crystal; system; functional; remark; Bader charge on the reacting Si atom in the transition state [e]; Bader charge on the reacting H atom in the transition state [e]
methylated a-SiO2 slab modeling SiOCH, bearing 2.8 Si-CH3 groups and 1.4 OH groups per nm²; "reaction EtOH → OEt* + H* (by O-H scission, opening one of the surface's Si-O bonds; EtOH = ethanol), 1.45 nm² periodic slab model"; r²SCAN+rVV10; "one patch of a glass that a learned potential made; the slab may have a lower form"; 3.35; 0.64